Calculated properties

Formula	Space group	Case	Method	Remark	Substitutional energy [eV]
Ag2CdSiS4	Pmn21	Sb substituting for Si, 1 in 4	PET-OMat-S (machine-learned potential)	-	2.31
NbRu2Al	Fm-3m	Ag_Nb center, 1/8 substitution	r²SCAN	-	3.53
YNbNi2Sn2	R3m	Ba substituting for Y, 1 in 4	r²SCAN	doubtful	2.68
LaCuCdAs2	P3m1	Mg_Cu center, 1/6 substitution	MACE-MPA-0 (machine-learned potential)	-	-0.83